Calculated properties

Within DFT-PBEsol, B2 CoAl (Pm-3m) (+1.5% uniaxial strain along [110]) is found to have a density of states within about 0.2 eV of the Fermi level of 0.414 states/eV per atom, a Drude plasma energy (mean over directions) of 4.008 eV, a resistivity times mean free path, ρλ (mean over directions) of 17.17 10⁻¹⁶ Ω m², an energy relative to the unstrained cell of 2.557 meV/atom and a uniaxial stress, positive in tension of 4.764 GPa.
Within AM05, ordered Ta0.5Nb0.5N (P-3m1) is found to have a density of states within about 0.2 eV of the Fermi level of 0.185 states/eV per atom.
Within PW91, B1 columbium carbide is found to have a density of states within about 0.2 eV of the Fermi level of 0.364 states/eV per atom and a mean Fermi velocity of 8.138 10⁵ m/s.
B2 ruthenium monoaluminide ((111)-plane biaxial strain: -0.75%) was studied in DFT-PBEsol, where its density of states within about 0.2 eV of the Fermi level equals 0.767 states/eV per atom, its mean Fermi velocity equals 5.726 10⁵ m/s, its Drude plasma energy (mean over directions) equals 7.982 eV, its Drude plasma energy (in the basal plane) equals 8.020 eV, its Drude plasma energy (along c) equals 7.905 eV and its resistivity times mean free path, ρλ (mean over directions) equals 5.465 10⁻¹⁶ Ω m².
δ′-NbN (P63/mmc) was studied in DFT-PBE, where its density of states within about 0.2 eV of the Fermi level equals 0.195 states/eV per atom and its mean Fermi velocity equals 4.879 10⁵ m/s.
ZrHf2C3 (P-3m1) (with the lattice vectors of Hf2TiC3) was studied in DFT (LDA), where its density of states within about 0.2 eV of the Fermi level equals 0.136 states/eV per atom.
Within LDA (VWN), Ga2CS (P63/mmc) is found to have a density of states within about 0.2 eV of the Fermi level of 0.189 states/eV per atom.
NbTi2CN2 (P3m1) was studied in DFT (LDA), where its density of states within about 0.2 eV of the Fermi level equals 0.379 states/eV per atom.